Calculated properties

| Compound | Symmetry | System | Method | Remark | Result |
|---|---|---|---|---|---|
| Ga2SeTe2 | #166 | same cell size and shape as Sb2SeTe2 | LDA (VWN) | - | D(E) averaged from about 0.2 eV below to about 0.2 eV above EF 0.618 states/eV per atom |
| Hf2RhAg3 | P4mm | - | r²SCAN | - | D(E) averaged from about 0.2 eV below to about 0.2 eV above EF 0.563 states/eV per atom |
| LiCaRuGa3 | #160 | biaxial ε∥ = +0.75%, (0001) plane | HSE | - | D(E) averaged from about 0.2 eV below to about 0.2 eV above EF 0.469 states/eV per atom; E_strain 0.924 meV per atom; ⟨σ∥⟩ (tension positive) 1.049 GPa |
| LaGa6Si | #123 | - | optB88-vdW | doubtful | D(E) averaged from about 0.2 eV below to about 0.2 eV above EF 0.382 states/eV per atom |